Calculated properties

Task: estimate the binary-encounter-Bethe (BEB) theory on G0W0 levels//ωB97X-D3(BJ) result for gaseous 1-C4F8 (name: octafluoro-1-butene) (remark: not checked against measurements).
Answer: total electron-impact ionization cross section at 100 eV 14.9 Å², total electron-impact ionization cross section at 200 eV 13.9 Å², total electron-impact ionization cross section at 500 eV 9.27 Å² and total electron-impact ionization cross section at 1000 eV 5.93 Å²

Task: estimate the HSE06 result for an Al vacancy near the interface of SiO2 on the polar faces of Al0.25Ga0.75N (5.8 Å into the Al0.25Ga0.75N from interface 1, the metal face, (0001), of Al0.25Ga0.75N against SiO2, at a site bonded to 4 N) (remark: one site in one model).
Answer: net spin magnetic moment in charge state 0 3 Bohr magnetons, shortest distance between N atoms on opposite sides of the vacancy, charge state 0 3.40 Å and highest Hirshfeld atomic spin density, on N, q = 0 0.72 Bohr magnetons